Simulation summary

1. B2 P2 Ti2 W1 [P6_3/mmc], NM calculation: r2SCAN meta-GGA density 7.19 g/cm^3, cohesive energy (E_coh) 6.16 eV atom⁻¹, total density of states (TDOS) at EF 0.20 per eV per atom
2. Pb1 Sr3 Te4 [P4/mmm]: r²SCAN+rVV10 density 5.60 g/cm^3, energy relative to the most stable decomposition products 8 meV/atom, cohesive energy (E_coh) 4.01 eV atom⁻¹